First-principles data

r2SCAN+U predicts that BiMn2OsO8 (Cmmm) has a closest Os–O contact distance of 1.86 Å, a closest Mn–O contact distance of 1.94 Å and a closest Bi–O contact distance of 2.09 Å.

DFT (r2SCAN) gives BaZnOS (P3m1) a closest Zn–O contact distance of 1.89 Å, a closest Zn–S contact distance of 2.46 Å and a closest Ba–O contact distance of 2.51 Å.

r2SCAN+rVV10 predicts that Ag₃AsSe₄ (P4̄3m) has a closest As–Se contact distance of 2.38 Å and a closest Ag–Se contact distance of 2.62 Å.

DFT (r2SCAN) predicts that Na4SrHg3F12 (Im-3) has a closest Na–F contact distance of 2.20 Å, a closest Hg–F contact distance of 2.21 Å and a closest Sr–F contact distance of 2.79 Å.

DFT (r2SCAN) predicts that GaGe₅LaMn₆ (Amm2) has a smallest germanium–germanium separation d_min of 2.45 Å, a closest Mn–Ge contact distance of 2.58 Å, a closest Mn–Ga contact distance of 2.59 Å and a closest La–Ge contact distance of 2.91 Å.

DFT (r2SCAN) predicts that BiIn₃Pd₄Sr₂ (P4̄m2) has a closest Pd–In contact distance of 2.65 Å, a closest Pd–Bi contact distance of 2.77 Å and a closest Sr–Pd contact distance of 3.46 Å.

r2SCAN+rVV10 gives MgSb₂Te₄ (C2/m) a closest Mg–Te contact distance of 2.94 Å and a closest Sb–Te contact distance of 2.98 Å.

DFT (r2SCAN) predicts that S₈Sc₆Ti (Fm3̄m) has a closest Ti–S contact distance of 2.56 Å and a closest Sc–S contact distance of 2.59 Å.

DFT (r2SCAN) predicts that Co₃RuSb₈ (P2/m) has a closest Co–Sb contact distance of 2.54 Å and a closest Ru–Sb contact distance of 2.65 Å.

r2SCAN+rVV10 gives Br₃Cl₃K₈O (R3̄m) a closest K–O contact distance of 2.61 Å, a closest K–Cl contact distance of 3.11 Å and a closest K–Br contact distance of 3.22 Å.

DFT (r2SCAN) predicts that Ti2Fe2RhPtGa2 (P-4m2) has a closest Fe–Ga contact distance of 2.59 Å, a closest Ti–Fe contact distance of 2.59 Å, a closest Ti–Rh contact distance of 2.59 Å and a closest Pt–Ga contact distance of 2.62 Å.

DFT (r2SCAN) predicts that Au₂LaSc₃ (Pmc2₁) has a closest Sc–Au contact distance of 2.70 Å and a closest La–Au contact distance of 3.03 Å.